* zirconium silicate [I4$_1$/amd], C dopant on a Si site ($\mathrm{C_{Si}}$): r2SCAN meta-GGA shortest C–O bond length, q = +2 1.25 Å, off-center displacement of C (charge state +2) 0.53 Å, shortest C–O bond length, q = +1 1.28 Å, off-center displacement of C (charge state +1) 0.61 Å
* Aurivillius-phase strontium bismuth tantalate [Cmc2$_1$], C dopant on a Sr site ($\mathrm{C_{Sr}}$): r2SCAN meta-GGA shortest C–O bond length, q = +2 1.28 Å, off-center displacement of C (charge state +2) 1.64 Å, shortest C–O bond length, q = 0 1.19 Å, off-center displacement of C (charge state 0) 0.67 Å
* wurtzite zinc oxide, C dopant on an O site ($\mathrm{C_{O}}$): HSE06 hybrid DFT (remark: this charge state isn't settled) shortest C–O bond length, q = +6 1.28 Å, off-center displacement of C (charge state +6) 2.13 Å